Computed values

a shorted capacitor of tetragonal (P4mm) PbTiO3 (001) between Pt(001) electrodes, 17 cation planes thick, ending in PbO, fcc Pt strained to fit the film, abrupt single-domain model, with Ca in place of all the outermost cations at its top interface, at the bottom electrode; RPBE on r2SCAN+rVV10 geometries (remark: the same calculation in r2SCAN+rVV10 missed its lab check; carriers spilled into the film in r2SCAN+rVV10, so barriers and fields reflect a pinned band edge, not the interface; includes any change in the interface's bonding); electron barrier with polarization pointing away from the electrode minus that with it pointing toward the electrode 0.06 eV
amorphous In-Ga-Zn-O (In:Ga:Zn = 10:1:1), O atom (bonded to 3 In and 1 Ga at 1.89 to 2.29 Å), defect-free, melt-quenched sample 2; HSE06 on r2SCAN geometries (remark: such values missed their lab check; a learned potential made the glass); C_Q (e²qQ/h) of ¹⁷O -2.14 MHz
amorphous In-Ga-Zn-O (In:Ga:Zn = 2:1:2), In atom (bonded to 5 O; 3.81 Å from the defect) at an O vacancy (charge 0; the missing O was bonded to 3 In and 1 Ga; nearest metals Ga at 1.8 Å, In at 2.0 Å, In at 2.4 Å, In at 2.5 Å and Ga at 3.5 Å); r²SCAN (remark: not checked against measurements; a learned potential made the glass; with the core hole its sign may differ); initial-state ΔBE(In 1s) vs. the In mean in the defect-free film -0.19 eV; In 1s binding energy shift in the initial-state approximation, relative to the same atom without the defect -0.17 eV
interstitial Cu in amorphous As2Se3, charge state 0, averaged over the lowest-energy site in each cell; r²SCAN (remark: not checked against measurements; a learned potential made the glass; the guest binds to a flaw of the glass in some cells); E_sol (ref. bulk Cu) 0.08 eV; solution energy (atomic Cu reference) -3.82 eV
gaseous GaF(OH), name: fluoro(hydroxo)gallium; ωB97M-V without VV10//ωB97X-D3(BJ) (remark: not checked against measurements); orientationally averaged static electronic polarizability 5.43 Å³
the gas-phase dissociation acac → CH3C(O)CHCO + CH3, parent molecule: the neutral radical of the acetylacetonato ligand; CCSD(T)//ωB97X-D3(BJ) (remark: not checked against measurements); bond dissociation energy D_0 1.22 eV
an isolated pair of neutral Mn and Hf atoms, lowest electronic state found, relative to the separate atoms; scalar-relativistic CCSD(T) (remark: not checked against measurements; lacks spin-orbit coupling, which matters here; less sure, as one determinant describes the pair poorly); V(r = 1.3 Å) 23.21 eV; V(r = 1.4 Å) 12.94 eV; V(r = 1.5 Å) 7.191 eV; V(r = 1.6 Å) 4.377 eV; V(r = 1.8 Å) 1.318 eV
4H-SiC(0001) with each outermost Si atom capped by a single OH, Mo(CO)6 adsorbed, A = 0.98 nm², P = 10 Pa; transition-state theory on HSE06-D3(BJ)//r2SCAN+rVV10 (remark: not checked against measurements; on the hexagonally stacked one of this polytype's two terraces); base-10 logarithm of the equilibrium fractional coverage of the intact adsorbate at 250 °C, without reactions -9.3
Cl/Si(100) at a coverage of 5.1 nm⁻² (substrate initially bare with p(2×2) buckled dimers), recoil ejection of SiCl from the surface, outward momentum normal to the surface imparted to the entire SiCl moiety, attached via 3 Si–Si bonds with its Si lying 1.94 Å beneath the topmost atom, 1.18 nm² simulation cell, 0 K; r²SCAN (remark: Bader's method divides the host's own bonds unreliably); net Bader charge of the kicked silicon atom prior to recoil 0.70 e; average QTAIM charge of the Si atoms directly bonded to it before the impulse 0.23 e
star-C4 adsorbed on Si-terminated Mo3Si(110), star-C4: three bare carbon atoms around a fourth; RPBE//rev-vdW-DF2 (remark: the same calculation in rev-vdW-DF2 missed its lab check; the surface itself rearranges); reaction energy of formation from gaseous CH4 and gaseous H2 9.69 eV
a-InGaZnO4 (low density, 5.53 g/cc), O atom (neighbours Ga at 1.90 Å (which has 5 O), Zn at 2.03 Å (5 O), In at 2.11 Å (3 O), Ga at 2.30 Å (5 O); 4.08 Å from the defect) at an O vacancy holding one H (charge 0; as H on metal; the missing O was bonded to 2 In, 1 Ga and 1 Zn; nearest metals Zn at 1.6 Å, In at 2.1 Å, In at 2.7 Å, Ga at 3.2 Å and Zn at 3.5 Å); HSE06 on r2SCAN geometries (remark: a learned potential made the glass; this form is never the stable one in HSE06); s-projected atomic spin population (PAW sphere) 0.003 electrons; p-orbital spin population in the atom's PAW sphere 0.056 electrons
amorphous In-Ga-Zn-O (In:Ga:Zn = 1:1:2), Ga atom (bonded to 4 O; 3.59 Å from the defect) at an O vacancy holding one H (charge -1; as H on metal; the missing O was bonded to 3 In and 1 Zn; nearest metals Zn at 1.9 Å, In at 2.2 Å, In at 2.6 Å, In at 3.1 Å and Zn at 3.7 Å); HSE06 on r2SCAN geometries (remark: such values missed their lab check; a learned potential made the glass; metals trap two of the electrons, and in HSE06 such forms are almost never as stable as charge +1; includes a lasting rearrangement of the glass); gallium-71 quadrupolar coupling C_Q -13.8 MHz
RuF2Cl⁺ formation from gas-phase RuF3Cl (e⁻ + RuF3Cl → RuF2Cl⁺ + F + 2e⁻); ωB97M-V//ωB97X-D3(BJ) (remark: not checked against measurements; a ground state's spin is unsure); reaction threshold energy from thermochemistry at 0 K 13.43 eV
clean Si0.75Ge0.25(001)-(2×1) surface, pseudomorphically strained to Si (−1.0% strain), reaction PH3(g) → PH2* + H* (dissociative adsorption) at the two atoms of one dimer (bare Si and bare Si), 2.36 nm² simulation cell; r2SCAN+rVV10 (remark: one random arrangement of the alloy); interatomic distance of the newly created P-Si bond in the reaction product 2.27 Å; interatomic distance of the newly created H-Si bond in the reaction product 1.49 Å
clean AlN(10-10), neutral Sc atom on Al's site, 1.23 nm² cell; HSE06-D3(BJ)//r2SCAN+rVV10 (remark: r2SCAN+rVV10 missed its lab check); segregation energy from the sixth atomic layer to the top atomic layer, negative if favourable -1.03 eV; total-energy difference E_2nd layer − E_6th layer -0.11 eV; ΔE_seg from layer 6 to layer 3, negative when the atom prefers layer 3 -0.13 eV; energy change on moving the atom from the sixth to the fourth layer -0.01 eV
reaction Ti(N(CH3)2)Cl* → TiCl* + N(CH3)2* on Si-terminated C54-TiSi2(111); rev-vdW-DF2 (remark: this method puts whole depositions too far uphill); reaction energy relative to isolated adsorbed species, without coadsorbate interactions -0.02 eV
Mg3Co2Ga7 (space group C2/c), r²SCAN geometry, a < c < b setting; r2SCAN + spin-orbit coupling + Boltzmann transport with a constant mean free path (remark: the same calculation in r2SCAN missed its lab check; so anisotropic that a polycrystal's value can lie far from the mean); directional mean of the ordinary Hall coefficient for ω_cτ ≪ 1 at 295 K (R_H < 0 for electrons) 1.07 ×10⁻¹⁰ m³/C
H⁺ fragment ion production via e⁻ + AlH2(NCO) → AlH(NCO) + H⁺ + 2e⁻ in the gas phase; r2SCAN-D4//ωB97X-D3(BJ) (remark: not checked against measurements); reaction threshold energy from thermochemistry at 0 K 17.01 eV
clean (110) surface of tungsten, HfCl4 adsorbed on a full inhibitor layer of acetylacetone (enol) (bound by Hacac → C5H7O2* + ½ H2; 2.7 per nm²), less one molecule per cell,, 1.48 nm² periodic slab model; transition-state theory on r2SCAN+rVV10 (remark: not checked against measurements; with estimated vibrations); Arrhenius E_des for intact molecular desorption at 250 °C 2.93 eV; log10(A_des / s⁻¹) for molecular desorption at 250 °C 18.3; log10 of the rate coefficient for molecular desorption in s⁻¹ at 150 °C -16.7; log10 of the rate coefficient for molecular desorption in s⁻¹ at 250 °C -10.0; log10 of the rate coefficient for molecular desorption in s⁻¹ at 350 °C -5.4
MoSi2 (space group I4/mmm), vacancy-assisted Ni migration, replacing silicon, paired with a vacancy on the Si sublattice, rich limits from elemental solids or vacancy formation energy falling to zero, secondary compounds ignored; optB86b-vdW on r2SCAN geometries (remark: the same calculation in r2SCAN missed its lab check; may not be converged with the cell's size; diffusion in real samples may be far faster); activation energy of diffusion with equilibrium vacancies, Mo-rich 2.33 eV; activation energy of diffusion with equilibrium vacancies, Si-rich 3.02 eV
Zn/Sn co-substituted wurtzite GaN with cation-site fractions of 4.17% Zn and 4.17% Sn, zero external stress, random alloy modelled by one Ga44Zn2Sn2N48 SQS, no domain walls; r2SCAN+rVV10 (remark: not checked against measurements); C11 353 GPa; C12 135 GPa; C13 98 GPa; C33 389 GPa; C44 93 GPa
2H-MoTe2 (P63/mmc) with Nb on 3.12% of the Mo sites (4.1×10²⁰ cm⁻³), bulk layered crystal, periodic array of neutral dopants, at the undoped r2SCAN+rVV10 lattice, no spin-orbit coupling; LAK on r2SCAN+rVV10 geometries (remark: not checked against measurements); calculated band gap E_g of the undoped host 0.942 eV
the aqueous cleavage of the Si-O bond of Si(OSiH3)2(CH3)-OSiH3 (a cluster model of a low-k organosilicate) by NH3, 3 further explicit waters, etchant at 1 mol/L, associative path; ωB97M-V/SMD//B3LYP-D4 (remark: this method missed its lab check); electronic complexation energy (reactant complex minus separated reactants) -30.5 kJ mol⁻¹; ΔE‡_el (separated reactants → TS1, Si-N bond formation) -5.2 kJ mol⁻¹; relative electronic energy of the adduct intermediate (separated reactants set to zero) -12.2 kJ mol⁻¹; ΔE(TS2, Si–O cleavage) relative to separated reactants 54.3 kJ mol⁻¹; ΔE_el(separated reactants → product complex) -8.5 kJ mol⁻¹
isolated slab with 3 metal-atom layers built from bulk P21/c HfO2 in the (-111) orientation, in-plane lattice: relaxed, reference area: as cut, surfaces: bare; r2SCAN+rVV10 (remark: not checked against measurements; the k-mesh can miss a band edge); electron affinity from the bulk CBM, averaged over both surfaces 2.71 eV
orthorhombic Hf0.5Zr0.5O2 film between (001)-oriented tungsten electrodes, with 6.0 extra oxygen atoms per square nanometer, O atom (bonded to 1 W at 1.85 Å and 1 Hf at 1.95 Å with an angle of 127°; 2.7 Å from the defect's centre; 1.5 Å into the orthorhombic Hf0.5Zr0.5O2 from the electrode's outer plane that the polarization points away from) at F on O's site (1.9 Å into the orthorhombic Hf0.5Zr0.5O2 from the electrode's outer plane that the polarization points away from) in a stack; PBEsol ΔSCF on r2SCAN geometries (remark: atoms' shifts narrowly missed their lab check; one small model of the interface; the stack has a lower, rebuilt form; the oxide's binding energies are probably too high); Fermi-level-referenced O 1s binding energy (calibrated with one measured line) 530.46 eV
substitutional S on the Te site in freestanding 2H-MoTe2 monolayer; rev-vdW-DF2 (remark: a lower bound, as the guest's own compounds aren't counted; not checked against measurements); formation energy E_f of the neutral defect in the Mo-rich limit, relative to alpha-S -1.24 eV; formation energy E_f of the neutral defect in the Te-rich limit, relative to alpha-S -0.98 eV
N(CH3)2 loss from Si(CH3)3(N(CH3)2)* to give Si(CH3)3* + N(CH3)2* on molybdenum (110); r2SCAN+rVV10//rev-vdW-DF2 (remark: not checked against measurements); reaction energy relative to isolated adsorbed species, without coadsorbate interactions -1.14 eV
p(2×2) asymmetric-dimer phase of clean Si0.5Ge0.5(100), I atom (in H2ISi; bonded to Si, and to Si of the surface) of reacted SiH2I2 (split into H2ISi (on Ge and Si) and I (on Si)), 0.82 nm⁻² coverage; PBEsol ΔSCF on r2SCAN+rVV10 geometries (remark: not checked against measurements; one random arrangement of the alloy; other products may be lower); ΔBE(I 3d5/2) vs. I bonded to Si in SiH2I2(g) -1.08 eV
gas-phase dissociation InMe(PH3) → InMe + PH3; CCSD(T)//ωB97X-D3(BJ) (remark: not checked against measurements); bond dissociation energy D_0 0.12 eV
aqueous conversion of [Sr(C4H4O6)(H2O)7] (capped square antiprismatic, singlet, ligand bound by 2 carboxyl O, protonated at alcohol O ×2) to [Sr(C4H4O6)(H2O)5] (dodecahedral, singlet, ligand bound by 2 alcohol OH and 1 carboxyl O, protonated at coordinated alcohol O ×2), balanced by liquid water; ligand, in any protonation state: L-tartrate; LC-ωPBE-D3(BJ)/SMD//B3LYP-D4 with no outer waters (remark: not checked against measurements); standard-state Gibbs free energy change (25 °C) -29.5 kJ mol⁻¹
alpha-quartz SiO2 (space group P3221), interstitial Fe, charge +2, spin 2, about C1 symmetry, nucleus: O with 2 Si at 1.64 to 1.66 Å, 2.46 Å from the atom with the most spin; r2SCAN on HSE06 geometries; ¹⁷O NQCC -4.63 MHz; net unpaired spin inside the atomic Voronoi polyhedron 0.030 electrons
an extra K atom in amorphous Ti37Al27C36, relaxed from the largest voids, mean over sites; RPBE on r2SCAN geometries (remark: the same calculation in r2SCAN missed its lab check; a learned potential made the glass; the glass settled further at some sites; other atoms move most in some hops; some hops end in hardly any well; single hops understate the barrier to diffusion); lowest barrier for a single hop 1.41 eV; dissolution energy at the saddle point of the lowest-barrier hop, relative to bulk K 4.50 eV